With r²SCAN, we obtain for RuPt (#221) (remark: doubtful: the cell is unstable against strain in DFT) a stiffness matrix element C11 of 156.0 GPa, a stiffness matrix element C12 of 345.9 GPa and a stiffness matrix element C44 of 195.3 GPa. With TASK, we obtain for YOBr (#129) a direction-averaged hole mass mh (harmonic mean) of 1.089 m_e. Calculations on Mo6MnFeAl4C4 (Cm) (+2.4% uniaxial strain along [010]) with HSE06 yield an electronic density of states near the Fermi level (within about 0.4 eV) of 0.330 states/eV per atom, a spin polarization near the Fermi level of -9.38 % and a maximum spin magnetic moment on a single atom of 2.630 μ_B. With optB86b-vdW, we obtain for Pb2HfNbSe6 (P4/mmm) a mean atomic volume of 26.9 Å³/atom. With r²SCAN, we obtain for OsP (#62) a mean atomic volume of 14.2 Å³/atom. With r²SCAN, we obtain for NaLi2MoO4 (#121) a mean atomic volume of 11.5 Å³/atom. Calculations on AgPd3Au2Sn8 (#6) with r²SCAN yield a lattice parameter a of 7.680 Å, a unit-cell edge length b of 4.371 Å, a c of 9.695 Å, a crystal density of 9.351 g/cm3, a nearest-neighbor distance averaged over all atoms of 2.760 Å and a β (conventional cell) of 105.0 degrees. Calculations on Ti5Ga6 (#65) with r²SCAN yield a mean atomic volume of 15.8 Å³/atom. Calculations on Pd2AuAgSn4 (#164) (uniaxially strained by +1.5% along [0001]) with PBEsol yield an electronic density of states near the Fermi level (within about 0.2 eV) of 0.357 states/eV per atom and a uniaxial stress (+ tensile, − compressive) of 1.329 GPa. With r²SCAN, we obtain for MgZnSSe (#10) a mean distance between the magnesium site and the 6 closest atoms of 2.635 Å. Calculations on GaAlPAs (#25) ((100) biaxial strain, ε∥ = +2.25%, ε⊥ = 0) with PBEsol yield a nearest-neighbor distance averaged over all atoms of 2.426 Å, a shortest center-to-vertex distance in the Ga coordination polyhedron of 2.407 Å and a longest Ga–neighbour distance in the first coordination sphere of 2.482 Å. Calculations on BaCdBiCl (P4/nmm) with optB86b-vdW yield a calculated electronic band gap of 0.00 eV. With PBEsol, we obtain for MoNbV2C3 (R3m) a mean atomic volume of 10.6 Å³/atom. With r2SCAN+D3(BJ), we obtain for MgAu2F12 (#115) (at a pressure of 2 GPa) a lattice parameter a of 5.828 Å, a c of 6.231 Å, a crystal density of 5.069 g/cm3, a nearest-neighbor distance averaged over all atoms of 1.940 Å, a shortest center-to-vertex distance in the F coordination polyhedron of 1.897 Å and a longest F–neighbour distance in the first coordination sphere of 1.928 Å. With optB86b-vdW, we obtain for HfCo5 (#216) a magnetic moment of 1.07 μB/atom. With GAM, we obtain for Zn3AsCl3 (#6) an average electron effective mass of 0.22 m_e.